Calculated properties

- SbGeSi<sub>6</sub> [R3, No. 146]: vdW-DF (remark: doubtful: it includes the strain energy of another functional's geometry) formation energy 0.3 eV per atom
- AsInO3 [Pna21]: r²SCAN formation energy -1.5 eV per atom
- Hf<sub>2</sub>N<sub>2</sub>S [Immm, No. 71]: MACE-MPA-0 (machine-learned potential) formation energy -1.8 eV per atom
- Fe3Al2Ge [P-3m1]: PBEsol formation energy -0.3 eV per atom
- HfAgGa2 [P4/mmm]: rSCAN formation energy -0.3 eV per atom
- Mg<sub>2</sub>Ge<sub>2</sub>PBi<sub>3</sub> [C2, No. 5]: vdW-DF-cx formation energy 0.0 eV per atom
- NiPd3Zn4As4 [P-43m]: PBEsol formation energy -0.3 eV per atom
- CaC<sub>4</sub>S<sub>4</sub> [I4<sub>1</sub>/amd, No. 141]: PBEsol formation energy 0.0 eV per atom
- PbGeO<sub>4</sub> [P2<sub>1</sub>/c, No. 14]: HSE06 formation energy -1.1 eV per atom
- MoRe<sub>8</sub> [I4/mmm, No. 139]: r²SCAN formation energy 0.2 eV per atom
- ScTiIr [P-62m, No. 189]: HSE06 formation energy -0.9 eV per atom
- CuCdAlS<sub>3</sub> [Cm, No. 8]: PET-OMAD-S (machine-learned potential) formation energy -0.7 eV per atom
- Sr<sub>2</sub>CuO<sub>4</sub> [I4/mmm, No. 139]: PBEsol formation energy -1.9 eV per atom
- GeIBr<sub>2</sub> [C2/m, No. 12]: rVV10 formation energy -0.7 eV per atom
- In3Al2AsSb4 [R3m]: HSE06 formation energy -0.3 eV per atom
- InAl3P3Sb [Amm2]: r²SCAN formation energy -0.5 eV per atom
- BiLi₂RbBr₃Cl₃ [#1]: PET-OMat-S (machine-learned potential) formation energy -1.6 eV per atom
- KNaZn<sub>3</sub>O<sub>4</sub> [Cm, No. 8]: MACE-MPA-0 (machine-learned potential) formation energy -1.5 eV per atom
- AgIn<sub>2</sub>NiBiSb [C2, No. 5]: LDA (remark: doubtful: it includes the strain energy of another functional's geometry) formation energy 0.1 eV per atom
- HfTi<sub>2</sub> [P-6m2, No. 187]: r²SCAN formation energy 0.1 eV per atom
- InAl7N5P3 [Pm]: TM formation energy -0.7 eV per atom
- LaNi4Cu [F-43m]: HSE06 formation energy -0.1 eV per atom [experimental value: LaNi4Cu (P6/mmm): formation enthalpy = -34.2 kcal/mol (298 K, aluminum solution calorimetry)]
- Mg<sub>3</sub>Pd<sub>2</sub>CuGa<sub>3</sub> [P-62m, No. 189]: PBEsol formation energy -0.5 eV per atom
- Tl<sub>2</sub>SnTe [I-42d, No. 122]: PBEsol formation energy 0.1 eV per atom
- K<sub>2</sub>SiCl<sub>6</sub> [Fm-3m, No. 225]: r²SCAN formation energy -1.7 eV per atom
- Hf3ZrN4 [Cmmm]: vdW-DF3-opt1 formation energy -2.0 eV per atom
- Sr<sub>2</sub>RuH<sub>6</sub> [Fm-3m, No. 225]: LDA formation energy -0.8 eV per atom
- Fr2MoOBr5 [I4mm]: HSE06 formation energy -1.5 eV per atom
- ScIn<sub>2</sub>GaN<sub>4</sub> [C2/m, No. 12]: RPA@r²SCAN formation energy -0.5 eV per atom
- ScZrRuCu [F-43m, No. 216]: MACE-MPA-0 (machine-learned potential) formation energy -0.4 eV per atom
- Al<sub>4</sub>P<sub>2</sub>AsSb [R3m, No. 160]: PBEsol formation energy -0.4 eV per atom
- Mg<sub>3</sub>ZnO<sub>4</sub> [I4/mmm, No. 139]: PBEsol formation energy -2.4 eV per atom